DFT results

splitting of chemisorbed CH3CHCH into adsorbed CH3CCH and a hydrogen adatom on Si-terminated Mo3Si(110); rev-vdW-DF2 (remark: not checked against measurements); reaction energy (each species adsorbed separately): 0.28 eV
Ru(0001) (clean surface), reaction [C3H8N]* + HfCl4 → Cl* + [C3H8N]HfCl3* at a full inhibitor layer of trimethylamine (bound by NMe3 → C3H8N* + ½ H2; 3.2 per nm²), in-plane cell area 1.57 nm²; r2SCAN+rVV10 (remark: not checked against measurements); reaction energy (from the separated reactants to the adsorbed products): -1.44 eV
reaction MoCp2* → Mo(Cp)* + (Cp)* on Mo(321); rev-vdW-DF2 (remark: this method puts whole depositions too far uphill); reaction energy (each species adsorbed separately): -0.48 eV
amorphous TiO2 with 4.1 OH/nm², reaction BuPO3H2 → O2P(OH)Bu* + H* (by O-H scission; BuPO3H2 = butylphosphonic acid), in-plane cell area 1.46 nm²; ωB97M-V//r2SCAN+rVV10 (remark: not checked against measurements; one patch of a glass that a learned potential made); reaction energy (from the separated reactants to the adsorbed products): -2.39 eV
surface step CCCC(ads) → CCC(ads) + C(ads) on C54-phase TiSi2(111) with Si termination; RPBE//rev-vdW-DF2 (remark: not checked against measurements; the surface itself rearranges); reaction energy (each species adsorbed separately): -0.28 eV
cyclo[CCCHCHCH]* → CHCHCHCC* on the Al-terminated (100) slab of RuAl; optB88-vdW//rev-vdW-DF2 (remark: not checked against measurements); reaction energy (each species adsorbed separately): 1.26 eV
amorphous hydrogenated silicon-rich nitride (SiN:H) with 13 atomic percent hydrogen (simulation cell Si52N56H16), reaction Si-N + HF → Si-F + H-N of one molecule with one Si-N bond, a single 1.75 Å bond taken as typical, Si under attack has 1 Si–H and 3 Si–N bonds, leaving N bridges 3 Si with angles of 108° and 125° to the attacked bond; PBE0-D3(BJ) on r2SCAN+rVV10 geometries (remark: the same calculation in r2SCAN+rVV10 missed its lab check on reaction energies; the glass is a bond-switching model; the attacked bond doesn't fully break); reaction energy (from the free gas and the empty glass, negative if favourable): 0.36 eV
reaction Ni(iPr-dad)2* → Ni(CH3CH(CH3)NCHCHNC(CH3)CH3)(iPr-dad)* + H* on Ni/Si-terminated NiSi(111), iPr-dad: 1,4-diisopropyl-1,4-diazabutadiene; r2SCAN+rVV10//rev-vdW-DF2 (remark: this method puts whole depositions too far uphill); reaction energy (each species adsorbed separately): -2.82 eV